DFT results

amorphous InGaZnO4, In atom (neighbours O at 2.18, 2.20, 2.22, 2.22, 2.25 and 2.32 Å; nearest metal Zn at 3.06 Å; 3.92 Å from the defect) at an O vacancy (charge +1; the missing O was bonded to 2 In and 2 Zn; nearest metals In at 2.1 Å, Zn at 2.4 Å, In at 2.4 Å, Zn at 2.8 Å and Zn at 3.8 Å)
functional: r2SCAN meta-GGA
remark: not checked against measurements; a learned potential made the glass; it may ionize in a larger cell; this method's Ga and In couplings were 30 to 70% too small in two measured radicals; the isotropic part lacks core polarization; this form is never the stable one in HSE06
A_iso(¹¹⁵In): 398 MHz
smallest-magnitude principal value of the ¹¹⁵In hyperfine tensor: 395 MHz
principal ¹¹⁵In hyperfine coupling constant of intermediate magnitude: 395 MHz
principal ¹¹⁵In hyperfine coupling constant of greatest magnitude: 404 MHz